First-principles data

PBE+D3(BJ) gives triclinic SbI$_3$Cl$_2$F$_6$ [P$\bar{1}$, no. 2] an average distance from F to the nearest atom of 1.960 angstrom. PBE+D3(BJ) predicts that triclinic SbI$_3$Cl$_3$F$_5$ [P1, no. 1] has an average distance from F to the nearest atom of 1.974 angstrom.